Simulation summary

Formula  System  Method  Result
SiHCl3 adsorbed on Si-terminated PtSi(011) (axes b < a < c) precovered with 3.8 CH2CHCH2 per nm²  cell cross-section 1.58 nm^2  rev-vdW-DF2  Cl-Si bond length within the adsorbate 2.05 Å; Si-H bond length within the adsorbate 1.48 Å
Si2Cl6 adsorbed on Si-terminated tetragonal MoSi2(112) precovered with 4.8 I per nm²  1.24 nm² cell  rev-vdW-DF2  Cl-Si bond length within the adsorbate 2.05 Å; Si-Si bond length within the adsorbate 2.35 Å